Calculated properties

| Formula | Case | Functional | Remark | Relaxed chlorine depth below the host's highest atom, negative above it, for the atom that stays [Å] | Number of unrestored bonds in the slab between the remaining atoms, after relaxing | Post-relaxation number of new bonds between the remaining slab atoms |
|---|---|---|---|---|---|---|
| dimerized Si(100) (2×1) with a single F chemisorbed on every dimer atom | one impact of a neutral 25 eV Cl atom, incident along the surface normal, aim point 0.1 Å from the topmost Si, trajectory 0.59 Å from F (1.5 Å above the top) and 0.10 Å from a top Si, T = 0 K | r²SCAN molecular dynamics | not checked against measurements; one trajectory, not a mean | -1.9 | 3 | 2 |